Computed values

[MEAM (force field)] PdNi3(110) surface [P4/mmm, #123], 3.6 Å film: surface energy per unit area = 1.82 J m-2